{"formula": "zinc-blende CdTe", "sg": "F-43m", "case": "interstitial O", "xc": "DD-RSH-CAM", "distance from the O atom to its nearest neighbour, Te (charge 0) [Å]": 1.88, "distance from the O atom to its nearest neighbour, Cd (charge -2) [Å]": 2.22}
{"formula": "oxygen vacancy near the a-La2O3/a-SiO2 interface", "case": "2.4 Å from interface 1 on the amorphous La2O3 side", "xc": "HISS", "remark": "one site in one model; a lower structure may be missing; the same calculation in HSE06 missed its lab check", "transition level above valence band of amorphous La2O3 (+2/+1) [eV]": 3.65}
{"formula": "GaAs(110), with one OH on each top Ga and one H on each top As", "case": "band of the O-H stretch of weakly hydrogen-bonded OH bonded to Ga (one mode per cell) at the reacting site after the step O-H* + SiMe3(NMe2) → O-SiMe3* + HNMe2, 1.4 nm² cell", "xc": "r2SCAN+rVV10", "remark": "the product may have lower forms", "harmonic wavenumber [cm-1]": 3774, "harmonic wavenumber with D in place of H [cm-1]": 2747}
{"formula": "2H-MoTe2", "sg": "P63/mmc", "case": "Sc on Mo's site", "xc": "HSE06", "remark": "not checked against measurements", "highest stable charge [e]": 0.00}
{"formula": "Re", "sg": "P63/mmc", "case": "Y migration by the vacancy mechanism, on Re's site, paired with a vacancy of Re", "xc": "optB86b-vdW on r2SCAN geometries", "remark": "the same calculation in r2SCAN missed its lab check on differences between solutes; may not be converged with the cell's size", "activation energy of diffusion with equilibrium vacancies [eV]": 4.14, "activation energy of diffusion at a fixed vacancy concentration [eV]": 0.80}
{"formula": "C2H5 adsorbate on Ir(111) precovered with ethylcyclopentadienyl at an areal density of 1.9 nm⁻²", "case": "A = 1.61 nm²", "xc": "rev-vdW-DF2", "shortest bond from adsorbate C to surface Ir [Å]": 2.13, "longest C-H bond length within the adsorbate [Å]": 1.11, "C-C bond length within the adsorbate [Å]": 1.52}
{"formula": "free-standing (001) slab of polar orthorhombic (Pca21) ZrO2 with 6 cation layers", "case": "polar axis: c, cell area: 27 Å², H2O uptake: 1 per face per cell, face labels: as-cut polarization", "xc": "PBEsol on r2SCAN+rVV10 geometries", "remark": "the same calculation in r2SCAN+rVV10 missed its lab check; the film left that phase as it relaxed, and what it became depends on the search; rough, as the bare film leaves this phase", "energy change from the bare film (per H2O taken up, negative if favorable) [eV]": -1.640}
{"formula": "the reaction Al(CH3)F* → Al(CH3)* + F* on Al-terminated Ni2Al3(10-11)", "xc": "r2SCAN+rVV10//rev-vdW-DF2", "remark": "this method puts whole depositions too far uphill", "reaction energy (each species adsorbed separately) [eV]": -0.26}
{"formula": "diffusion of the pair of substitutional Cu and a vacancy on Ti sites along the Σ11 (113)[1-10] symmetric tilt grain boundary in rock-salt TiN", "xc": "r²SCAN", "remark": "not checked against measurements", "segregation energy from the same defect in bulk TiN (negative if bound) [eV]": -2.09}
{"formula": "CHNC(CH3)NC(a) → CH3C(N)NC(a) + CH(a), RuAl(110), Al/Ru termination", "xc": "RPBE//rev-vdW-DF2", "activation barrier from the adsorbed reactant [eV]": 1.20}
{"formula": "the reaction RuCl2(CO)3* → RuCl(CO)3* + Cl* on Ru(0001)", "xc": "harmonic transition-state theory on RPBE//rev-vdW-DF2", "remark": "a ligand is bound by another atom than usual; it probably has a faster way to split; further bonds break past the saddle", "log10 of the backward rate constant in s⁻¹ (300 °C, per site at unit coverages)": 8.0}
{"formula": "zinc blende GaP", "case": "S_P–V_Ga complex, charge -1, spin 1/2, about Cs symmetry, nucleus: P with 3 Ga at 2.33 to 2.37 Å, with the most spin, mean of 2 alike", "xc": "DD-PBE0 on HSE06 geometries", "remark": "the isotropic part lacks core polarization", "isotropic ³¹P hyperfine coupling a [MHz]": 421, "axial ³¹P hyperfine coupling b (A∥ = a + 2b) [MHz]": 104}
{"formula": "Ta", "sg": "Im-3m, cubic", "case": "random substitution of tantalum by copper, concentration of 12.0 per 100 host sites", "xc": "PBEsol", "density [g/cm³]": 16.4, "volume change from the perfect crystal with as many sites (uncertain by 0.5 points or more) [%]": -3.6}
{"formula": "CoSi", "sg": "P213, cubic", "case": "N_i, 1 bar N2 atmosphere, in the absence of compound formation", "xc": "r²SCAN", "remark": "not checked against measurements", "log10 of the solubility in N atoms per host atom (100 °C)": -44.1, "log10 of the solubility in N atoms per host atom (400 °C)": -26.5, "log10 of the solubility in N atoms per host atom (800 °C)": -18.2}
{"formula": "SiH3-SiH3 as a silicon cluster model, Si-Si bond oxidized by H2O2(aq)", "case": "no further explicit waters, etchant at 1 mol/L, one-step oxidation", "xc": "r2SCAN-D4/SMD//B3LYP-D4", "remark": "this method missed its lab check", "Gibbs energy of the reactant complex relative to the separated reactants (25 °C) [kJ/mol]": 22.8, "Gibbs energy of the transition state relative to the separated reactants (2 Si-O bonds form, Si-Si breaks and O-O breaks, 25 °C) [kJ/mol]": 152.1, "Gibbs energy of the product complex relative to the separated reactants (25 °C) [kJ/mol]": -477.7}
{"formula": "alpha-GaN", "case": "Sb_Ga, q = +1, S = 1/2, n_def = 1 × 10²⁰ cm⁻³, no scattering by free electrons or holes", "xc": "PBEsol (partly with r2SCAN force constants) + T-matrix and Boltzmann transport", "remark": "the same calculation in r2SCAN missed its lab check on dopants that give free carriers; the defect's scattering is probably a little low; leaves out scattering by the defect's spin or reorientation", "mean phonon-defect scattering rate (1 THz) [ns⁻¹]": 1.0, "mean phonon-defect scattering rate (1.5 THz) [ns⁻¹]": 9.8, "mean phonon-defect scattering rate (2 THz) [ns⁻¹]": 110, "mean phonon-defect scattering rate (3 THz) [ns⁻¹]": 150, "mean phonon-defect scattering rate (4 THz) [ns⁻¹]": 55, "mean phonon-defect scattering rate (6 THz) [ns⁻¹]": 42}